First-principles data

Q: What does PBEsol give for a neutral Si vacancy defect in Ti$_2$Mn$_3$Si (P6$_3$/mmc, no. 194) (36-atom host supercell, chemical potentials taken from the elemental phases)?
A: The formation energy is 3.75 eV.

Q: What does PBEsol give for a neutral Pt-on-Hf antisite in Hf$_2$Pt$_9$Ga (P4/mmm, no. 123) (24-atom host supercell, chemical potentials taken from the elemental phases)?
A: The formation energy is 5.06 eV.

Q: What does optB88-vdW give for a neutral Te vacancy defect (site 5 of 7) in Cd$_2$Hg$_2$Zn$_3$Te$_7$ (Cm, no. 8) (42-atom host supercell, chemical potentials taken from the elemental phases) (remark: doubtful: it includes the strain energy of another functional's geometry)?
A: The formation energy is 0.98 eV.

Task: estimate the vdW-DF3-opt2 result for a neutral Bi vacancy defect (next to 1 As and 6 S) in Bi$_3$AsS$_3$ (P2$_1$/m, no. 11) (28-atom host supercell, chemical potentials taken from the elemental phases) (remark: doubtful: it includes the strain energy of another functional's geometry).
Answer: formation energy 4.00 eV